DFT results

gold tin antimonide Au3Sn2Sb (space group C2/c, no. 15), (001) facet, 9.5-Å-thick slab; r²SCAN; workfunction: 4.33 eV
Mn6FeCo5 intermetallic (space group Immm, no. 71), (001) facet, 17.8-Å-thick slab; r²SCAN (remark: doubtful); workfunction: 4.51 eV
AgCu2Al intermetallic (space group Pmmn, no. 59), (100) facet, 12.9-Å-thick slab; r2SCAN+SOC; workfunction: 4.82 eV
lanthanum silver silicide La2AgSi2 (space group C2/m, no. 12), (010) facet, 4.4-Å-thick slab; r²SCAN; workfunction: 2.56 eV